Computed values

## InGaZnO4 (amorphous, quench rate = 3 K/ps), In atom (neighbours O at 2.16, 2.20, 2.22, 2.23, 2.39 and 2.42 Å; nearest metal Ga at 3.15 Å; 2.05 Å from the defect) at an O vacancy (charge +1; the missing O was bonded to 1 In, 1 Ga and 1 Zn; nearest metals Ga at 1.9 Å, In at 2.1 Å, Zn at 2.2 Å, Ga at 3.6 Å and Ga at 3.7 Å)
DFT-r2SCAN results
remark: not checked against measurements; a learned potential made the glass; this method's Ga and In couplings were 30 to 70% too small in two measured radicals; the isotropic part lacks core polarization; this form is never the stable one in HSE06
Fermi contact term for ¹¹⁵In: 272 MHz
smallest-magnitude principal value of the ¹¹⁵In hyperfine tensor: 261 MHz
principal ¹¹⁵In hyperfine coupling constant of intermediate magnitude: 262 MHz
¹¹⁵In hyperfine coupling tensor principal component (largest in magnitude): 292 MHz